Simulation summary

| compound | space group | system | functional | remark | electron effective mass [electron masses] |
|---|---|---|---|---|---|
| O6PdPtSe2 | P-1, #2 | uniaxial [001] strain of -3% | rMGGAC | - | 1.59 |
| C16H11BrO | P1 | - | rVV10 | doubtful | 5.81 |